At the r2SCAN+rVV10 level, Sr3Pa2PuP6 (C2/m, No. 12) shows an atomic volume of 25.7 Å³/atom.
According to r2SCAN+U, CoPO4 (P2_1/c, No. 14) has an enthalpy of formation of -1.88 eV atom⁻¹.